First-principles data

According to DFT (r2SCAN), Cu on the Co site at the coincidence interface between B20 CoSi(001) and O-terminated α-quartz SiO2(0001) (one solute atom per 1.54 nm², matched at 8:7 surface cells, rotated by 0°, SiO2 strained by 2.9% and 1.8%) (remark: not checked against measurements; an idealized interface, with no sites tried inside the SiO2; the partner has distorted; r2SCAN probably overstates its magnetism; the host has moments that may be an artifact; the interface was relaxed in a higher electronic state) has a minimum segregation energy over all sites, relative to a substitutional site in bulk CoSi (negative if bound) of -1.17 eV.
At the DFT (r2SCAN) level, Cl replacing Co at the coincidence-site interface joining the (001) face of B20 CoSi to the (110) face of body-centred cubic Ta (substituting for Co on the interface plane, one solute atom per 1.15 nm², matched at 6:15 surface cells, rotated by 1°, Ta strained by 2.7% and -3.2%) (remark: not checked against measurements; an idealized interface, with no sites tried inside the Ta; r2SCAN probably overstates its magnetism; the host has moments that may be an artifact; the interface was relaxed in a higher electronic state) shows an energy change on moving the solute from a substitutional site in bulk CoSi to the segregation site of -3.43 eV.